DFT results

A zinc-for-indium substitution in AgInSe2 [R-3m] (Zn doping level: 14.3%) was studied in DFT-PBEsol, where its average DOS within approximately ±0.4 eV of the Fermi level equals 0.401 states/eV per atom.
A neutral gallium vacancy in Hf6CuGa2 [P-62m] (supercell of 27 atoms) was studied in DFT-PBEsol, where its average DOS within approximately ±0.4 eV of the Fermi level equals 0.968 states/eV per atom.
Within DFT (r2SCAN), P substituting for Se in Sc2Se [P-3m1] (1 in 9) is found to have an average DOS within approximately ±0.4 eV of the Fermi level of 1.069 states/eV per atom.
Within DFT (r2SCAN), BaSrAu3 [Amm2] is found to have an average DOS within approximately ±0.4 eV of the Fermi level of 0.424 states/eV per atom and a ΔE_mix vs. Cmcm Ba2Au3 and Cmcm Sr2Au3 of 7.768 meV atom⁻¹.
Sr2La2MgIn3 [R3m] was studied in vdW-DF-cx, where its average DOS within approximately ±0.4 eV of the Fermi level equals 0.769 states/eV per atom.
Within r²SCAN+rVV10, a neutral molybdenum vacancy in MoCoP [Pnma] (supercell of 24 atoms) is found to have an average DOS within approximately ±0.4 eV of the Fermi level of 0.671 states/eV per atom.
Within vdW-DF3-opt1, a molybdenum-for-silicon substitution (12-fold site) in C49 TiSi2 (Mo doping level: 25%) is found to have an average DOS within approximately ±0.4 eV of the Fermi level of 0.521 states/eV per atom.
Ga substituting for Zn (8-fold site) in Ca4Zn3Sn [R-3m] (1 in 12) was studied in hybrid DFT (HSE06), where its average DOS within approximately ±0.4 eV of the Fermi level equals 0.470 states/eV per atom.
A neutral niobium vacancy (site 2 of 5) in Nb14MoRh [P4/mmm] (supercell of 32 atoms) was studied in LAK, where its average DOS within approximately ±0.4 eV of the Fermi level equals 0.934 states/eV per atom.
post-perovskite CaRuO3 was studied in rVV10, where its average DOS within approximately ±0.4 eV of the Fermi level equals 0.708 states/eV per atom.
Ni4CuAg [P-1] was studied in DFT (LDA), where its average DOS within approximately ±0.4 eV of the Fermi level equals 1.501 states/eV per atom, its electron spin polarization in an energy window around EF equals -45.67 % and its max. atomic spin moment ms equals 0.444 μB.
Nb2RuCo3 [P63/mmc] was studied in DFT-PBEsol, where its average DOS within approximately ±0.4 eV of the Fermi level equals 1.286 states/eV per atom, its electron spin polarization in an energy window around EF equals -3.50 % and its max. atomic spin moment ms equals 0.315 μB.
A neutral gold-on-calcium antisite defect in Ca3YAu4 [Im-3m] (supercell of 32 atoms) was studied in DFT (r2SCAN), where its average DOS within approximately ±0.4 eV of the Fermi level equals 0.595 states/eV per atom.
A neutral indium vacancy (next to 4 Sb) in In3NSb2 [I-4m2] (supercell of 30 atoms) was studied in DFT (r2SCAN), where its average DOS within approximately ±0.4 eV of the Fermi level equals 0.237 states/eV per atom.
A neutral niobium vacancy (site 1 of 2) in TaNb2MoS8 [Pmm2] (supercell of 24 atoms) was studied in OFR2, where its average DOS within approximately ±0.4 eV of the Fermi level equals 0.506 states/eV per atom.
A neutral S-on-Hf antisite in HfZrS3Te [P-3m1] (36-atom cell) was studied in rVV10, where its average DOS within approximately ±0.4 eV of the Fermi level equals 0.318 states/eV per atom.
Within hybrid DFT (HSE06), Sc4Ru2NiGa [R-3m] is found to have an average DOS within approximately ±0.4 eV of the Fermi level of 0.368 states/eV per atom.
A neutral platinum-on-niobium antisite defect in Nb6PtAl [Pm-3] (supercell of 32 atoms) was studied in r²SCAN-L, where its average DOS within approximately ±0.4 eV of the Fermi level equals 1.061 states/eV per atom.
A neutral scandium-on-strontium antisite defect (site 2 of 2) in Sr3ScIn12 [P4/mmm] (supercell of 32 atoms) was studied in DFT-PBEsol, where its average DOS within approximately ±0.4 eV of the Fermi level equals 0.519 states/eV per atom.
A neutral iron vacancy (12-fold site) in YTi2Fe9 [R-3m] (supercell of 36 atoms) was studied in DFT (r2SCAN) (remark: doubtful), where its average DOS within approximately ±0.4 eV of the Fermi level equals 0.585 states/eV per atom, its electron spin polarization in an energy window around EF equals -34.44 %, its net magnetic moment of the simulation cell (spin only) equals 52.03 μB and its max. atomic spin moment ms equals 2.724 μB.
L12 NbAl3 was studied in SCAN, where its average DOS within approximately ±0.4 eV of the Fermi level equals 0.467 states/eV per atom.
A copper-for-gold substitution in Pd2AuGa2 [P4/mbm] (substitution level 1/6) was studied in BEEF-vdW, where its average DOS within approximately ±0.4 eV of the Fermi level equals 0.297 states/eV per atom.
Within BEEF-vdW, fluorite-type CoSi2 is found to have an average DOS within approximately ±0.4 eV of the Fermi level of 0.386 states/eV per atom.
A strontium-for-barium substitution in Ba3Nb4O12 [Im-3m] (substitution level 1/6) was studied in DFT-PBEsol (remark: doubtful), where its average DOS within approximately ±0.4 eV of the Fermi level equals 0.169 states/eV per atom.